{"compound": "NiSc₂Si", "space_group": "P2₁/m, #11", "method": "r2SCAN", "volume-normalized absorption cross section of a small nanosphere in water (400–700 nm) [μm²/μm³]": 19, "volume-normalized absorption cross section of a small nanosphere in water (700–1350 nm) [μm²/μm³]": 4.9}
{"compound": "Sn₆NiSr₂", "space_group": "Amm2, #38", "method": "r2SCAN", "volume-normalized absorption cross section of a small nanosphere in water (400–700 nm) [μm²/μm³]": 20, "volume-normalized absorption cross section of a small nanosphere in water (700–1350 nm) [μm²/μm³]": 5.1}
{"compound": "Au₄Ag₄Ge", "space_group": "I4/mmm, #139", "method": "r2SCAN", "volume-normalized absorption cross section of a small nanosphere in water (400–700 nm) [μm²/μm³]": 24, "volume-normalized absorption cross section of a small nanosphere in water (700–1350 nm) [μm²/μm³]": 2.6}
{"compound": "Ga₂AuSr₂", "space_group": "C2/m, #12", "method": "r2SCAN", "volume-normalized absorption cross section of a small nanosphere in water (400–700 nm) [μm²/μm³]": 35, "volume-normalized absorption cross section of a small nanosphere in water (700–1350 nm) [μm²/μm³]": 6.8}
{"compound": "AuRhSc₂", "space_group": "P4/mmm, #123", "method": "r2SCAN", "volume-normalized absorption cross section of a small nanosphere in water (400–700 nm) [μm²/μm³]": 25, "volume-normalized absorption cross section of a small nanosphere in water (700–1350 nm) [μm²/μm³]": 7.3}
{"compound": "Ca2MgAsN", "space_group": "P4/mmm", "method": "r2SCAN", "volume-normalized absorption cross section of a small nanosphere in water (400–700 nm) [μm²/μm³]": 4.2, "volume-normalized absorption cross section of a small nanosphere in water (700–1350 nm) [μm²/μm³]": 1.9}
{"compound": "ZrYP₂", "space_group": "P4/mmm, #123", "method": "r2SCAN", "volume-normalized absorption cross section of a small nanosphere in water (400–700 nm) [μm²/μm³]": 14, "volume-normalized absorption cross section of a small nanosphere in water (700–1350 nm) [μm²/μm³]": 13}
{"compound": "AuRhTa₆", "space_group": "Pm3̄, #200", "method": "r2SCAN", "volume-normalized absorption cross section of a small nanosphere in water (400–700 nm) [μm²/μm³]": 10, "volume-normalized absorption cross section of a small nanosphere in water (700–1350 nm) [μm²/μm³]": 3.1}
{"compound": "Sn₄Pd₉Sr₂", "space_group": "P3̄m1, #164", "method": "r2SCAN", "volume-normalized absorption cross section of a small nanosphere in water (400–700 nm) [μm²/μm³]": 31, "volume-normalized absorption cross section of a small nanosphere in water (700–1350 nm) [μm²/μm³]": 5.2}
{"compound": "GaPd₅Se", "space_group": "P4/mmm, #123", "method": "r2SCAN", "volume-normalized absorption cross section of a small nanosphere in water (400–700 nm) [μm²/μm³]": 17, "volume-normalized absorption cross section of a small nanosphere in water (700–1350 nm) [μm²/μm³]": 3.3}
{"compound": "Au₄ZrSc₅", "space_group": "P4/mmm, #123", "method": "r2SCAN", "volume-normalized absorption cross section of a small nanosphere in water (400–700 nm) [μm²/μm³]": 26, "volume-normalized absorption cross section of a small nanosphere in water (700–1350 nm) [μm²/μm³]": 6.8}
{"compound": "SmPt2Ge2", "space_group": "P4/nmm", "method": "r2SCAN", "volume-normalized absorption cross section of a small nanosphere in water (400–700 nm) [μm²/μm³]": 21, "volume-normalized absorption cross section of a small nanosphere in water (700–1350 nm) [μm²/μm³]": 6.4}
{"compound": "Pt₂Ti₂Y", "space_group": "I4/mmm, #139", "method": "r2SCAN", "volume-normalized absorption cross section of a small nanosphere in water (400–700 nm) [μm²/μm³]": 18, "volume-normalized absorption cross section of a small nanosphere in water (700–1350 nm) [μm²/μm³]": 6.8}
{"compound": "Ru₂BaSi₂", "space_group": "Fddd, #70", "method": "r2SCAN", "volume-normalized absorption cross section of a small nanosphere in water (400–700 nm) [μm²/μm³]": 16, "volume-normalized absorption cross section of a small nanosphere in water (700–1350 nm) [μm²/μm³]": 6.7}
{"compound": "CuLa₂Ge₆", "space_group": "Amm2, #38", "method": "r2SCAN", "volume-normalized absorption cross section of a small nanosphere in water (400–700 nm) [μm²/μm³]": 15, "volume-normalized absorption cross section of a small nanosphere in water (700–1350 nm) [μm²/μm³]": 3.9}
{"compound": "Ga₂Ni₂Y", "space_group": "I4/mmm, #139", "method": "r2SCAN", "volume-normalized absorption cross section of a small nanosphere in water (400–700 nm) [μm²/μm³]": 26, "volume-normalized absorption cross section of a small nanosphere in water (700–1350 nm) [μm²/μm³]": 6.0}
{"compound": "xifengite (Fe₅Si₃)", "method": "r2SCAN", "volume-normalized absorption cross section of a small nanosphere in water (400–700 nm) [μm²/μm³]": 15, "volume-normalized absorption cross section of a small nanosphere in water (700–1350 nm) [μm²/μm³]": 5.2}
{"compound": "ZnIr₂Ge", "space_group": "P4/mmm, #123", "method": "r2SCAN", "volume-normalized absorption cross section of a small nanosphere in water (400–700 nm) [μm²/μm³]": 13, "volume-normalized absorption cross section of a small nanosphere in water (700–1350 nm) [μm²/μm³]": 5.7}
{"compound": "Y₈CTe₃Se₃", "space_group": "R3̄m, #166", "method": "r2SCAN+rVV10", "volume-normalized absorption cross section of a small nanosphere in water (400–700 nm) [μm²/μm³]": 26, "volume-normalized absorption cross section of a small nanosphere in water (700–1350 nm) [μm²/μm³]": 8.5}
{"compound": "Al₅Rh₂Ac", "space_group": "Immm, #71", "method": "r2SCAN", "volume-normalized absorption cross section of a small nanosphere in water (400–700 nm) [μm²/μm³]": 20, "volume-normalized absorption cross section of a small nanosphere in water (700–1350 nm) [μm²/μm³]": 5.5}
{"compound": "Mg₅Sc", "space_group": "Cmmm, #65", "method": "r2SCAN", "volume-normalized absorption cross section of a small nanosphere in water (400–700 nm) [μm²/μm³]": 14, "volume-normalized absorption cross section of a small nanosphere in water (700–1350 nm) [μm²/μm³]": 3.6}
{"compound": "Ca2Rh2Sn", "space_group": "P4/mbm", "method": "r2SCAN", "volume-normalized absorption cross section of a small nanosphere in water (400–700 nm) [μm²/μm³]": 15, "volume-normalized absorption cross section of a small nanosphere in water (700–1350 nm) [μm²/μm³]": 7.1}
{"compound": "AgPdLa₂Sb₄", "space_group": "P4̄m2, #115", "method": "r2SCAN+rVV10", "volume-normalized absorption cross section of a small nanosphere in water (400–700 nm) [μm²/μm³]": 17, "volume-normalized absorption cross section of a small nanosphere in water (700–1350 nm) [μm²/μm³]": 8.7}
{"compound": "BaGaSi", "space_group": "P63/mmc", "method": "r2SCAN", "volume-normalized absorption cross section of a small nanosphere in water (400–700 nm) [μm²/μm³]": 12, "volume-normalized absorption cross section of a small nanosphere in water (700–1350 nm) [μm²/μm³]": 7.6}